DFT results

Compound; Space group; System; Method; Result
tetragonal TiPd2; I4/mmm, No. 139; gold substituting for titanium, 20% Au doping; GGA-PBEsol; density of states within about 0.4 eV of the Fermi energy 0.636 states/eV per atom
tetragonal NbPd14Au; P4/mmm, No. 123; neutral vacancy on the palladium sublattice (site 2 of 5), relative to the pure elements, supercell of 32 atoms; GGA-PBEsol; E_f 1.4 eV
monoclinic Zr8C3N2; C2/m, No. 12; neutral interstitial oxygen atom, 26-atom host supercell; HSE06 hybrid DFT; density of states within about 0.4 eV of the Fermi energy 0.294 states/eV per atom
Ca5AuZn4; P4/mmm; -; PET-MAD-S 1.6 (machine-learned potential); formation enthalpy -0.4 eV/atom
Bi2S2Se; -; I substituting for Se in a sheet, 1 in 7; PBEsol+D3(BJ); work function Φ 4.8 eV
tetragonal Cs3ReO4; I-42m, No. 121; -; GGA-PBEsol; calculated electronic band gap 1.8 eV
Ca3Pd2; P4/mbm; neutral Pd vacancy, 30-atom cell; r2SCAN+SOC; density of states within about 0.4 eV of the Fermi energy 0.461 states/eV per atom
tetragonal ZrTiPd; P4/nmm, No. 129; -; SCAN; density of states within about 0.4 eV of the Fermi energy 0.771 states/eV per atom